monoclinic BaCaCl₈ [P2/m] by r2SCAN+rVV10 -> net magnetization 0.0 Bohr magnetons per atom
monoclinic CuCd₂I₅ [P2₁/m] by r2SCAN+rVV10 -> net magnetization 0.0 Bohr magnetons per atom
rhombohedral Na₂BiAuCl₆ [R3] by r2SCAN meta-GGA -> net magnetization 0.0 Bohr magnetons per atom
Pd2As [P-62m] by r2SCAN meta-GGA -> net magnetization 0.0 Bohr magnetons per atom
tetragonal YbPb [P4/mmm] by r2SCAN meta-GGA -> net magnetization 0.0 Bohr magnetons per atom
SbTe3 [R-3m] by r2SCAN+rVV10 -> net magnetization 0.0 Bohr magnetons per atom
orthorhombic CsAgP₂ [Pcca] by r2SCAN+rVV10 -> net magnetization 0.0 Bohr magnetons per atom
CaAl2As2 [P63/mmc] by r2SCAN+rVV10 -> net magnetization 0.0 Bohr magnetons per atom